Calculated properties

[PET-OMat-S (machine-learned potential)] AuBaInZn (R3m, No. 160), Cd substituting for In, 1 in 8: substitutional energy = 0.07 eV
[GGA-PBEsol] ordered In0.8Al0.2P0.4Sb0.6 (Cm, No. 8): average volume per atom = 29.4 Å3/atom
[HSE] Co5Mo3 (Cmmm, No. 65): E_f = 0.61 eV per atom
[HSE] MgSrZn, thin film exposing the (001) face, about 8 Å thick (on the ordered crystal's own axes), with Ca for the outermost Sr: DOS within ~0.2 eV of EF = 0.572 states/eV per atom
[PET-OMat-S (machine-learned potential)] CuRu2Sc3 (P4/mmm, No. 123), (110) surface, 6.8 Å film: surface formation energy = 1.61 J/m2
[r²SCAN] AuTa5 (Cmmm, No. 65), (100) surface, 3.4 Å film: workfunction = 3.80 eV
[PET-OMat-S (machine-learned potential)] Ba2LaO6Ta (R-3, No. 148), Lu substituting for Ta, 1 in 4: substitutional energy = 3.52 eV
[GGA-PBEsol] Al2GaPSb2 (Imm2, No. 44), (100) surface, 4.2 Å film: surface formation energy = 0.54 J/m2
[r²SCAN] GeSi5W3 (I4mm, No. 107): E_f = -0.23 eV per atom
[r²SCAN] AlCo2SbTa2 (I-42d, No. 122), (110) surface, 4.1 Å film: workfunction = 4.32 eV
[r2SCAN+D3(BJ)] Hf3S2Se3TaTe3 (Pm, No. 6): average volume per atom = 25.9 Å3/atom
[SevenNet-0 (machine-learned potential)] MoPt4Rh4 (I4/mmm, No. 139): bulk modulus B0 = 240 GPa